Calculated properties

* Co2Mn3F10 (space group #12): r2SCAN+U magnetization M 0.6 Bohr magnetons per atom
* SrNbN2 (space group #129): DFT (r2SCAN) theoretical density 5.47 g/cm³, decomposition energy (negative if stable) 153 meV per atom, cohesive energy (E_coh) 5.60 eV/atom, electronic DOS g(E_F) 0.66 per eV per atom
* BaMo3O3N2 (space group #115), compare: mixture: LDA against the same mixture formation energy with respect to competing phases (LDA) 53 meV per atom
* BaThO3 (space group #62): DFT (PBE) theoretical density 7.50 g/cm³, decomposition energy (negative if stable) -21 meV per atom, cohesive energy (E_coh) 6.86 eV/atom; vs observed: BaThO3 (perovskite type): density = 7.68 g/cm³ (X-ray cell volume)
* NbBr5 (space group #2): r2SCAN+D4 heat of formation -1.0 eV/atom; vs observed: NbBr5 (phase not stated): formation enthalpy = -556.05 kJ/mol (single crystal, 298 K, direct bromination calorimetry)
* Ta3Co8Si3 (space group Fm-3m): DFT (r2SCAN) volume per atom 12 Å3/atom
* V4C2N (space group #12), NSP calculation: DFT (r2SCAN) volume per atom 10 Å3/atom
* Li2Si2O5 (space group #5): DFT (r2SCAN) theoretical density 2.36 g/cm³, decomposition energy (negative if stable) 95 meV per atom, cohesive energy (E_coh) 5.70 eV/atom; vs observed: Li2Si2O5 (phase not stated): density = 2.45 g/cm³ (single crystal)
* KCuZnAs4 (space group #119): DFT (r2SCAN) magnetization M 0.0 Bohr magnetons per atom
* Li5BiS4 (space group #13): r2SCAN+rVV10 calculated minimum direct band gap 2.75 eV
* Cs2TaOF5 (space group #107): hybrid DFT (HSE06) calculated band gap E_g 6.9 eV
* Ag2CuMnO4 (space group #10): r2SCAN+U heat of formation -1.0 eV/atom
* PbMn2O4 (space group #11): r2SCAN+U+rVV10 heat of formation -1.8 eV/atom
* NiOsSi (space group Pnma): DFT (r2SCAN) theoretical density 12.83 g/cm³, decomposition energy (negative if stable) 75 meV per atom, cohesive energy (E_coh) 6.13 eV/atom, electronic DOS g(E_F) 0.60 per eV per atom
* ThPdAs (space group P63/mmc): DFT (r2SCAN) calculated band gap E_g 0.0 eV
* CuAlSnSe4 (space group #16): HSEsol volume per atom 24 Å3/atom
* Sr(SeH)Br (space group P63mc): r2SCAN+rVV10 theoretical density 3.50 g/cm³, decomposition energy (negative if stable) 77 meV per atom, cohesive energy (E_coh) 3.54 eV/atom
* ScHCl2 (space group #12): hybrid DFT (HSE06) calculated minimum direct band gap 4.55 eV
* Ca2Pt2Si (space group C2/c): DFT (r2SCAN) theoretical density 8.01 g/cm³, decomposition energy (negative if stable) -23 meV per atom, cohesive energy (E_coh) 5.12 eV/atom, electronic DOS g(E_F) 0.42 per eV per atom
* KCu3S2 (space group #164): r2SCAN+rVV10 theoretical density 3.64 g/cm³, decomposition energy (negative if stable) 25 meV per atom, cohesive energy (E_coh) 3.81 eV/atom; vs observed: KCu3S2 (CsAg3S2 type, C2/m): density = 4.46 g/cm³ (X-ray density, X-ray diffraction)
* Ra5Ni5F29 (space group #1): r2SCAN+U theoretical density 4.79 g/cm³, decomposition energy (negative if stable) 46 meV per atom
* Cs(PF6)Ne2 (space group Fm-3m): r2SCAN0 heat of formation -2.5 eV/atom
* Cs6Co4O11 (space group C2/m): r2SCAN+U volume per atom 23 Å3/atom
* KNb4O6 (space group #123): DFT (r2SCAN) heat of formation -2.5 eV/atom
* Sc6Ta3N7 (space group #166): DFT (r2SCAN) volume per atom 12 Å3/atom
* Co8H (space group #225): DFT (r2SCAN) volume per atom 10 Å3/atom
* KRh2GeP (space group #62): r2SCAN+rVV10 magnetization M 0.0 Bohr magnetons per atom
* PbSeO3 (space group #11): DFT (r2SCAN) theoretical density 6.94 g/cm³, decomposition energy (negative if stable) -60 meV per atom, cohesive energy (E_coh) 3.87 eV/atom; vs observed: density = 7.12 g/cm³ (molybdomenite, monoclinic, X-ray density)
* HfMn6Zn2Ga2Sn2 (space group P6/mmm): a learned potential, which relaxed it where DFT didn't MLIP-relaxed volume 15.79 Å3/atom, formation energy E_f from a purely MLIP-based relaxation -0.137 eV/atom, energy relative to competing phases after MLIP-only relaxation 49 meV per atom
* Rb4ScCr2F12 (space group #109): a study of an altermagnet's splitting in HSE06 (with r2SCAN's k-mesh correction) (remark: from a coarse k-mesh) average altermagnetic splitting ⟨ΔE⟩ from HSE06 0.044 eV
* Co3Pd (space group P63/mmc): DFT (r2SCAN) heat of formation 0.0 eV/atom
* Sc6OsSi (space group #200): DFT (r2SCAN) volume per atom 20 Å3/atom